Simulation summary

With DFT (PBEsol), we obtain for GeSi3C3Sn (space group P3m1) (-1.5% biaxial strain in the (0001) plane) an a of 3.302 Å, a unit-cell parameter c of 11.49 Å, a D_calc of 4.768 g cm⁻³, a mean NN distance of 1.954 Å, a shortest center-to-vertex distance in the Si coordination polyhedron of 1.866 Å and a maximum first-shell bond length around silicon of 1.993 Å.
Calculations on InGaN2 (space group Pmn21) (+1% uniaxial strain along [010]) with DFT (PBE) yield an a of 3.375 Å, a unit-cell edge length b of 6.005 Å, a unit-cell parameter c of 5.467 Å, a D_calc of 6.371 g cm⁻³, a mean NN distance of 2.018 Å and a shortest center-to-vertex distance in the Ga coordination polyhedron of 1.957 Å.
Calculations on Sn3Ge4Se4Te3 (space group R3m) with DFT (PBEsol) yield an a of 4.143 Å, a unit-cell parameter c of 72.27 Å, a D_calc of 6.240 g cm⁻³, a mean NN distance of 2.846 Å, a shortest center-to-vertex distance in the Ge coordination polyhedron of 2.734 Å and a maximum first-shell bond length around germanium of 3.045 Å.
Calculations on NaAgN2O4 (space group Cm) with DFT (PBE) yield an a of 8.248 Å, a unit-cell edge length b of 3.714 Å, a unit-cell parameter c of 8.037 Å, a D_calc of 3.033 g cm⁻³, a mean NN distance of 1.526 Å and a lattice parameter β (conventional cell) of 97.67 degrees. In the lab, NaAgN2O4 (II, Fdd2) shows a density of 3.26 g/cm³ (298 K).
With DFT (PBEsol), we obtain for tetragonal CdHgSe₂ (space group P4̄m2, tetragonal) an a of 4.333 Å, a unit-cell parameter c of 6.103 Å, a D_calc of 6.827 g cm⁻³, a mean NN distance of 2.645 Å, a shortest center-to-vertex distance in the Cd coordination polyhedron of 2.640 Å and a maximum first-shell bond length around cadmium of 2.640 Å.
Calculations on 2H-barium manganite (space group P6₃/mmc, hexagonal) (treated as non-magnetic) with DFT (PBE) yield an a of 5.738 Å, a unit-cell parameter c of 4.786 Å, a D_calc of 5.846 g cm⁻³ and a mean NN distance of 2.092 Å. In the lab, BaMnO3 (hexagonal, P63/mmc) shows a = 5.694, c = 4.806 Å. In the lab, BaMnO3 (β, hexagonal, P63/mmc) shows a density of 6.07 g/cm³ (pycnometry).
With rev-vdW-DF2, we obtain for Pb2NiN2 (space group I4/mmm) an a of 3.844 Å, a unit-cell parameter c of 11.79 Å, a D_calc of 9.551 g cm⁻³, a mean NN distance of 2.022 Å, a shortest center-to-vertex distance in the Ni coordination polyhedron of 1.750 Å and a maximum first-shell bond length around nickel of 1.750 Å.
Calculations on rhombohedral Ge₉Si (space group R3m, rhombohedral) with DFT (PBEsol) yield an a of 3.994 Å, a unit-cell parameter c of 48.85 Å, a D_calc of 5.031 g cm⁻³, a mean NN distance of 2.437 Å, a shortest center-to-vertex distance in the Si coordination polyhedron of 2.400 Å and a maximum first-shell bond length around silicon of 2.430 Å.
Calculations on monoclinic silicon (space group C2/m, monoclinic) (ε_[100] = +1.2%, uniaxial) with DFT (PBEsol) yield an a of 13.96 Å, a unit-cell edge length b of 3.839 Å, a unit-cell parameter c of 6.304 Å, a D_calc of 2.224 g cm⁻³, a mean NN distance of 2.339 Å and a shortest center-to-vertex distance in the Si coordination polyhedron of 2.314 Å. In experiments on unstrained Si (Fd-3m), the density is 2.33 g/cm³ (bulk).
With DFT (PBE), we obtain for geikielite (MgTiO3) (space group R-3) an a of 5.096 Å, a unit-cell parameter c of 14.02 Å, a D_calc of 3.797 g cm⁻³ and a mean NN distance of 1.913 Å. Experiment gives MgTiO3 (R-3) a = 5.054, c = 13.898 Å (geikielite, ilmenite type, 299 K, X-ray diffraction) and a density of 3.85 g/cm³.
With DFT (PBE), we obtain for tetragonal Rb₂ScAgBr₆ (space group I4/mmm, tetragonal) an a of 7.815 Å, a unit-cell parameter c of 11.04 Å, a D_calc of 3.955 g cm⁻³ and a mean NN distance of 2.931 Å.
With DFT (PBE), we obtain for orthorhombic ReMoO₆ (space group Cmmm, orthorhombic) an a of 7.393 Å, a unit-cell edge length b of 12.82 Å, a unit-cell parameter c of 7.590 Å, a D_calc of 5.237 g cm⁻³, a mean NN distance of 1.886 Å and a shortest center-to-vertex distance in the Mo coordination polyhedron of 1.901 Å.